Computed values

Within rVV10, C7H9NO2S (P1) (at 2 GPa) (remark: doubtful: the cell isn't fully relaxed) is found to have a hole effective mass mh* harmonically averaged over directions of 2.484 mₑ.

face-centered cubic argon was studied in LDA (remark: doubtful), where its hole effective mass mh* harmonically averaged over directions equals 3.371 mₑ.

ordered Sc0.6Al0.4N (I-4m2) (on the lattice of Sc3Ga2N5) was studied in r²SCAN, where its hole effective mass mh* harmonically averaged over directions equals 1.904 mₑ.

Ba2ZrPdO6 (Fm-3m) was studied in LDA (remark: doubtful), where its hole effective mass mh* harmonically averaged over directions equals 2.338 mₑ.

Ge5Si2 (R3m) (at 1.5 GPa) was studied in LAK, where its hole effective mass mh* harmonically averaged over directions equals 0.142 mₑ.

BiGaSO6 (P312) was studied in SCAN+rVV10, where its hole effective mass mh* harmonically averaged over directions equals 0.600 mₑ.

Within PBEsol, ordered Rb2Zr0.5Ti0.5P2 (I222) is found to have a hole effective mass mh* harmonically averaged over directions of 0.352 mₑ, a Voigt–Reuss–Hill shear modulus of 8.79 GPa, a Young's modulus (Voigt–Reuss–Hill average) of 23.49 GPa, a VRH Poisson's ratio of 0.336 and an aggregate compressional wave velocity VP of 3.381 km/s.

Within r²SCAN, Na4HgP2 (R-3m) (+1.5% uniaxial strain along [0001]) is found to have a hole effective mass mh* harmonically averaged over directions of 0.833 mₑ, an E_strained − E_unstrained of 1.011 meV atom⁻¹ and a uniaxial normal stress (compression negative) of 0.858 GPa.

BiGaTeO6 (P312) was studied in MS2, where its hole effective mass mh* harmonically averaged over directions equals 0.567 mₑ.

In3AlO6 (R3) (at 9 GPa) was studied in PBEsol (remark: doubtful), where its hole effective mass mh* harmonically averaged over directions equals 2.406 mₑ.

C3H9In (P42/n) (at 3 GPa) was studied in r²SCAN+D3(BJ) (remark: doubtful), where its hole effective mass mh* harmonically averaged over directions equals 1.372 mₑ.

lutetium disilicate (C2/m) (at 3 GPa) was studied in mBJ (remark: doubtful), where its hole effective mass mh* harmonically averaged over directions equals 3.944 mₑ.

Sr2TaNO3 (Immm) (at 8 GPa) was studied in BEEF-vdW, where its hole effective mass mh* harmonically averaged over directions equals 0.356 mₑ.

Within r²SCAN, ScZrTaO6 (P42nm) (+0.75% shear strain between [001] and [110]) is found to have a hole effective mass mh* harmonically averaged over directions of 2.030 mₑ, an E_strained − E_unstrained of 0.208 meV atom⁻¹ and a σ_shear of 0.739 GPa.

Within PBEsol, kaliochalcite (KH3Cu2S2O10) (remark: doubtful) is found to have a hole effective mass mh* harmonically averaged over directions of 3.994 mₑ.

Within r²SCAN+D3(BJ), C6H2B2Cl2Se4 (P-1) (-2% biaxial strain in the (001) plane) (remark: doubtful) is found to have a hole effective mass mh* harmonically averaged over directions of 2.331 mₑ.

cubic CaSiO3 perovskite (Pm-3m) was studied in PBEsol, where its hole effective mass mh* harmonically averaged over directions equals 0.858 mₑ.

Al7PAs4Sb2 (R3m) was studied in r²SCAN, where its hole effective mass mh* harmonically averaged over directions equals 0.310 mₑ, its Voigt–Reuss–Hill shear modulus equals 41.01 GPa, its Young's modulus (Voigt–Reuss–Hill average) equals 102.9 GPa, its C11 equals 131.0 GPa and its C12 equals 41.53 GPa.

Within r²SCAN, ZnGe2O5 (C2/c) (remark: doubtful) is found to have a hole effective mass mh* harmonically averaged over directions of 2.422 mₑ.

In7GaSe4S4 (P3m1) (+1.5% biaxial strain in the (0001) plane) was studied in rev-vdW-DF2 (remark: doubtful: the gap is so narrow that the bands may be inverted), where its hole effective mass mh* harmonically averaged over directions equals 0.207 mₑ.

Within rVV10, C22H12S2 (P21) is found to have a hole effective mass mh* harmonically averaged over directions of 1.559 mₑ.

Within r²SCAN, In2CS (P-4m2) is found to have a hole effective mass mh* harmonically averaged over directions of 0.206 mₑ.

Within optB88-vdW, Ba3ZnAs2O (P4/mmm) is found to have a hole effective mass mh* harmonically averaged over directions of 0.285 mₑ.

Within GLLB-SC, Ga6PAs5 (C2) is found to have a hole effective mass mh* harmonically averaged over directions of 0.128 mₑ.